TaMoC in C2/m was studied in r2SCAN, where its theoretical band gap equals 0.00 eV.